Computed values

[GGA-PBE] InGaAsSb in Pmm2, (100) surface, 10.9 Å film: E_vac − E_CBM = 4.1 eV
[r²SCAN] monoclinic TiSnS4 in C2/m, monoclinic, isolated sheet, N = 2 layers: E_vac − E_CBM = 6.4 eV
[HSE06@PBE] ZrGeO4, (001)-oriented film, approximately 11 Å thick: E_vac − E_CBM = 3.3 eV
[DFT-LDA] (001)-oriented NaScSi2O6 pyroxene surface, t_film = 7.7 Å: E_vac − E_CBM = 4.2 eV
[GGA-PBEsol] (010)-oriented monoclinic Ge3STe2 surface in Cm, monoclinic, t_film = 8.1 Å: E_vac − E_CBM = 4.1 eV
[GGA-PBE] hexagonal-diamond Ge in P63/mmc, (10-11) surface, 17.1 Å film, hydrogen-capped: E_vac − E_CBM = 4.0 eV
[GGA-PBEsol] (100)-oriented beta-GaAlO3 surface, t_film = 11.7 Å: E_vac − E_CBM = 3.7 eV
[PBE+U+D3(BJ)] Cu2InAlO4 in P-3m1, (11-20) surface, 6.2 Å film: E_vac − E_CBM = 4.3 eV
[GGA-PBEsol] (100)-oriented orthorhombic Ga3Al2AsSb4 surface in Imm2, orthorhombic, t_film = 8.6 Å: E_vac − E_CBM = 4.2 eV
[HSE] orthorhombic WMoO6 in Amm2, orthorhombic, isolated sheet, 1 ML (remark: doubtful): E_vac − E_CBM = 8.6 eV
[GGA-PBE] CrOCl, sheet: E_vac − E_CBM = 5.0 eV
[GGA-PBEsol] (010)-oriented monoclinic GeSiN2O surface in Cc, monoclinic, t_film = 8.5 Å: E_vac − E_CBM = 4.2 eV
[HSE] rutile (TiO2), (101) surface, t_film = 5.0 Å: E_vac − E_CBM = 4.0 eV [experiment: TiO2 (rutile, P42/mnm): electron affinity = 4 eV (single crystal, vacuum-reduced n-type, derived using Au work function 4.9 eV, Au Schottky barrier height)]
[HSE06@PBE] CdS, (110)-oriented film, t ≈ 10 Å, outermost S atoms replaced with Se: E_vac − E_CBM = 4.0 eV
[GGA-PBEsol] (11-20)-oriented trigonal SnSiGe2 surface in P3m1, trigonal, hydrogen-terminated film, 8.2 Å thick: E_vac − E_CBM = 3.4 eV
[HSE06@PBE] (11-20)-oriented CuPt-ordered InGaP2 surface, t_film = 10.0 Å: E_vac − E_CBM = 3.9 eV
[PBE0@PBE] (110)-oriented orthorhombic SnPtS4 surface in Imma, orthorhombic, t_film = 5.1 Å: E_vac − E_CBM = 5.0 eV
[PBE+D3(BJ)] Hf2ZrS3Se3 in Cm, sheet, 2 layers: E_vac − E_CBM = 5.1 eV
[GGA-PBEsol] (111)-oriented cubic Mg2Sn surface, t_film = 15.6 Å: E_vac − E_CBM = 3.2 eV
[rev-vdW-DF2] 3R-WS2 in R3m, rhombohedral, isolated sheet, N = 2 layers (remark: doubtful): E_vac − E_CBM = 4.1 eV
[GGA-PBE] (001)-oriented rock salt PbSe surface in Fm-3m, cubic, t_film = 9.2 Å: E_vac − E_CBM = 3.7 eV [experiment: PbSe (Fm-3m): electron affinity = 4.2 eV]
[r2SCAN+D3(BJ)-ATM] (110)-oriented chalcopyrite CdGeAs2 surface, t_film = 16.8 Å: E_vac − E_CBM = 4.4 eV
[GGA-PBEsol] (11-20)-oriented rhombohedral B2NP surface in R3m, rhombohedral, t_film = 7.3 Å: E_vac − E_CBM = 4.9 eV
[GGA-PBEsol] (010)-oriented monoclinic Li2ScBiS4 surface in C2/m, monoclinic, t_film = 7.6 Å: E_vac − E_CBM = 3.2 eV
[HSEsol] CaF2, (010)-oriented film, t ≈ 7 Å, outermost F atoms replaced with Cl: E_vac − E_CBM = 1.6 eV
[r²SCAN] (001)-oriented tetragonal scheelite BiVO4 surface, t_film = 11.6 Å: E_vac − E_CBM = 5.0 eV
[HSE06@PBE] (001)-oriented α-cristobalite SiO2 surface in P4_12_12, tetragonal, t_film = 8.9 Å: E_vac − E_CBM = 4.0 eV [experiment: SiO2 (amorphous): electron affinity = 0.9 eV (298 K)]
[r²SCAN] monoclinic Sn2PtS3Se3 in Cm, monoclinic, isolated sheet, N = 2 layers (remark: doubtful): E_vac − E_CBM = 4.7 eV
[GGA-PBE] (010)-oriented orthorhombic In2AlN3 surface in Imm2, orthorhombic, t_film = 20.3 Å: E_vac − E_CBM = 4.5 eV
[r²SCAN] Ga2TeSe, isolated sheet (remark: doubtful): E_vac − E_CBM = 4.0 eV
[GGA-PBE] wurtzite AlN in P63mc, (10-10) surface, 5.4 Å film: E_vac − E_CBM = 3.1 eV [experiment: AlN (P63mc): electron affinity = 1.9 eV]
[GGA-PBE] Al2SiO5 in Cmcm, (001) surface, 13.6 Å film: E_vac − E_CBM = 2.8 eV